Calculated properties

crystal, system, method, remark, In 3d core-level shift (CLS) from the mean In binding energy in the pristine film [eV]
amorphous InGaZnO4 of low density (5.24 g/cm³), "In atom (with a share of the trapped electrons; neighbours O at 2.11, 2.12, 2.15 and 2.42 Å; nearest metal Zn at 2.73 Å; 1.71 Å from the defect) at an O vacancy (charge 0; the missing O was bonded to 2 In and 2 Zn; nearest metals In at 1.7 Å, Zn at 1.9 Å, In at 2.1 Å, Zn at 2.1 Å and Ga at 3.4 Å)", HSE06 ΔSCF on r2SCAN geometries, not checked against measurements; a learned potential made the glass, -0.79